bare Cu(111), O atom (bonded to 3 Cu of the surface) of reacted HO2 (split into OH (on Cu) and O (on Cu)), coverage 1.14 per nm²
functional: PBEsol ΔSCF on r²SCAN+rVV10 geometries
remark: not checked against measurements; other products may be lower
core-level O 1s binding-energy shift (relative to O bonded to 2 H in gaseous H2O, after adding the adsorbate-free surface's work function): -5.99 eV

diamond (C), substitutional oxygen, charge +2, no free-carrier scattering, 1e20 defects/cm³
functional: PBEsol (partly with r²SCAN force constants) + T-matrix and Boltzmann transport
remark: the same calculation in r2SCAN missed its lab check on dopants that give free carriers; from a small supercell, whose images affect the defect strongly
lattice thermal conductivity at 200 K: 1390 W/(m K)
lattice thermal conductivity at 400 K: 657 W/(m K)
lattice thermal conductivity at 600 K: 533 W/(m K)

CoSi2(111) (bare, Si-Co-Si termination), surface Co atom (bonded to 7 Si, and to B of the adsorbate; 0.6 Å below the adsorbate-free surface's top heavy atom) beside intact adsorbed BCl3, coverage 0.91 per nm²
functional: r²SCAN+rVV10
remark: at best metastable, as a reacted form is lower
shortest bond length Co-Si: 2.25 Å
longest bond length Co-Si: 2.36 Å
bond length Co-B (to the adsorbate): 2.01 Å

m-ZrO2 (100) slab in vacuum (P21/c, 6 cation layers), with 1 H2O taken up on each face per 28 Å² cell
functional: r²SCAN+rVV10
remark: not checked against measurements; sensitive to the arrangement of H
magnitude of the difference between its faces' vacuum levels: 0.00 eV
change in ionisation energy from the bare film (from the bulk band edge, mean of both faces): -0.87 eV